First-principles data

Within DFT-r2SCAN, LiPd2Ga (space group I4/mmm, No. 139) is found to have a resistivity at 300 K of a square wire 8 nm wide in r2SCAN of 10.9 μΩ cm.
Within DFT-r2SCAN, divanadium hydride (V2H) (space group C222, No. 21) is found to have a resistivity at 300 K of a square wire 8 nm wide in r2SCAN of 22.9 μΩ cm.
Within DFT-r2SCAN, LiSn2As2 (space group R-3m, No. 166) is found to have a resistivity at 300 K of a square wire 8 nm wide in r2SCAN of 109.8 μΩ cm.
Ca2Ni9Ga8 (space group R-3m, No. 166) was studied in DFT-r2SCAN, where its resistivity at 300 K of a square wire 8 nm wide in r2SCAN equals 14.1 μΩ cm.
Within DFT-r2SCAN, Hf2Ti4Os5Hg (space group P4/mmm, No. 123) is found to have a resistivity at 300 K of a square wire 8 nm wide in r2SCAN of 40.1 μΩ cm.
NdB2C (space group Pbam, No. 55) was studied in DFT-r2SCAN, where its resistivity at 300 K of a square wire 8 nm wide in r2SCAN equals 45.6 μΩ cm.
Within DFT-r2SCAN, Hf3CuBe2Ge3 (space group P-62m, No. 189) is found to have a resistivity at 300 K of a square wire 8 nm wide in r2SCAN of 35.9 μΩ cm.
ZrNb2 (space group P-3m1, No. 164) was studied in DFT-r2SCAN, where its resistivity at 300 K of a square wire 8 nm wide in r2SCAN equals 59.5 μΩ cm.
Sc4O5 (space group I4/m, No. 87) was studied in DFT-r2SCAN, where its resistivity at 300 K of a square wire 8 nm wide in r2SCAN equals 30.2 μΩ cm.
Within DFT-r2SCAN, HoGa2 (space group P6/mmm) is found to have a resistivity at 300 K of a square wire 8 nm wide in r2SCAN of 39.2 μΩ cm.
Within DFT-r2SCAN, ZrCuAl4 (space group I4/mmm, No. 139) is found to have a resistivity at 300 K of a square wire 8 nm wide in r2SCAN of 25.7 μΩ cm.
Within DFT-r2SCAN, NiCuAl2 (space group Fm-3m, No. 225) is found to have a resistivity at 300 K of a square wire 8 nm wide in r2SCAN of 15.5 μΩ cm.
Within DFT-r2SCAN, Sm2BiTe (space group R-3m) is found to have a resistivity at 300 K of a square wire 8 nm wide in r2SCAN of 55.1 μΩ cm.
Within DFT-r2SCAN, KNa2Au2 (space group P42/mnm) is found to have a resistivity at 300 K of a square wire 8 nm wide in r2SCAN of 20.5 μΩ cm.
Ru3OsSi4 (space group Im-3m) was studied in DFT-r2SCAN, where its resistivity at 300 K of a square wire 8 nm wide in r2SCAN equals 21.0 μΩ cm.
Within DFT-r2SCAN, Zn3Al (space group P4/mmm, No. 123) is found to have a resistivity at 300 K of a square wire 8 nm wide in r2SCAN of 10.0 μΩ cm.
Zr3Sn (space group Pm-3m, No. 221) was studied in DFT-r2SCAN, where its resistivity at 300 K of a square wire 8 nm wide in r2SCAN equals 76.2 μΩ cm.
Within DFT-r2SCAN, NiSc6N4 (space group I4/mmm, No. 139) is found to have a resistivity at 300 K of a square wire 8 nm wide in r2SCAN of 26.1 μΩ cm.
Within DFT-r2SCAN, Y8N7 (space group Fm-3m, No. 225) is found to have a resistivity at 300 K of a square wire 8 nm wide in r2SCAN of 68.1 μΩ cm.
Within DFT-r2SCAN, Ni3CuSi4 (space group Pm) is found to have a resistivity at 300 K of a square wire 8 nm wide in r2SCAN of 20.3 μΩ cm.
CaTaN2 (space group R-3m, No. 166) was studied in DFT-r2SCAN, where its resistivity at 300 K of a square wire 8 nm wide in r2SCAN equals 62.1 μΩ cm.
Within DFT-r2SCAN, HoNiC2 (space group Amm2, No. 38) is found to have a resistivity at 300 K of a square wire 8 nm wide in r2SCAN of 49.9 μΩ cm.
HfSiAs (space group P4/nmm, No. 129) was studied in DFT-r2SCAN, where its resistivity at 300 K of a square wire 8 nm wide in r2SCAN equals 29.4 μΩ cm.
ScMgB4 (space group P6/mmm, No. 191) was studied in DFT-r2SCAN, where its resistivity at 300 K of a square wire 8 nm wide in r2SCAN equals 24.7 μΩ cm.
Within DFT-r2SCAN, Li2PtSb (space group F-43m, No. 216) is found to have a resistivity at 300 K of a square wire 8 nm wide in r2SCAN of 29.1 μΩ cm.
Within DFT-r2SCAN, Ti4ZnB6 (space group Cmmm, No. 65) is found to have a resistivity at 300 K of a square wire 8 nm wide in r2SCAN of 35.4 μΩ cm.
HfNb4C4N (space group I4/mmm, No. 139) was studied in DFT-r2SCAN, where its resistivity at 300 K of a square wire 8 nm wide in r2SCAN equals 38.5 μΩ cm.
Within DFT-r2SCAN, Ti6Be2C7 (space group R-3m) is found to have a resistivity at 300 K of a square wire 8 nm wide in r2SCAN of 36.3 μΩ cm.
Within DFT-r2SCAN, YNi2Cu2Zn (space group Cmmm, No. 65) is found to have a resistivity at 300 K of a square wire 8 nm wide in r2SCAN of 15.9 μΩ cm.
Within DFT-r2SCAN, Tc5Si3 (space group I4/mcm, No. 140) is found to have a resistivity at 300 K of a square wire 8 nm wide in r2SCAN of 103.4 μΩ cm.
Within DFT-r2SCAN, HfNb6Mo5 (space group P3m1) is found to have a resistivity at 300 K of a square wire 8 nm wide in r2SCAN of 25.1 μΩ cm.
Within DFT-r2SCAN, CaNiCuP2 (space group I-4m2, No. 119) is found to have a resistivity at 300 K of a square wire 8 nm wide in r2SCAN of 31.7 μΩ cm.